Simulation summary

Co3AgCu4 (Cm), +3.38% shear strain between [100] and [010]
functional: HSE06
remark: doubtful: the cells may be in different spin or electronic states, so their differences needn't come from the stated change
magnetic moment per atom: 0.74 μB per atom

tetragonal NiCr8 (I4/mmm)
functional: GAM
remark: doubtful: it includes the strain energy of another functional's geometry
formation energy per atom: 0.28 eV/atom